First-principles data

rhombohedral Si3Te4 (No. 166) by the bands' velocities (r2SCAN, with PBEsol's spin-orbit correction) → r²SCAN intraband plasma frequency with spin-orbit coupling correction, if any 3.29 eV
monoclinic PbGeTe2(110) surface (No. 6) by r2SCAN+rVV10 → E_surf 0.29 J/m^2
monoclinic Na2ZnPtO4 (No. 10) by AMSET without the carriers' screening of phonons (r2SCAN's bands fitted to HSE06's, with spin-orbit coupling) → AMSET-calculated hole mobility μh at 600 K 2 cm2/V·s, p-type PF_max (AMSET, 600 K) 3.7 μW/(cm K²), Seebeck coefficient calculated with AMSET at 600 K and a hole concentration of 10¹⁹ cm⁻³ 475 uV/K, p-type zT_max at 600 K for an assumed κ_lat 0.19, hole mobility μh at 600 K along the second-highest-mobility axis (AMSET) 2 cm2/V·s, hole POP scattering rate at 600 K (undoped crystal) 480.3 per ps
rhombohedral Sc4Ni3Ga (No. 166) by r²SCAN → magnetic moment 0.00 Bohr magnetons per atom
orthorhombic HfTi3N4 (No. 65) by r²SCAN → bulk elastic modulus 285 GPa
CaMnSnO4 (Pmc21) by r2SCAN+U → ρ_calc 5.48 g cm⁻³, energy relative to the most stable decomposition products 25 meV per atom
Ca3Pt7B2 (R-3m) by r²SCAN → enthalpy of formation -0.92 eV per atom
tetragonal NiPdGe (No. 129) by linear response in r2SCAN → total EPC strength 0.12